First-principles data

According to DFT-r2SCAN, Ti3V2Hf3 [#71] (P = 12 GPa) has a density of states within about 0.2 eV of the Fermi level of 1.586 states/eV per atom.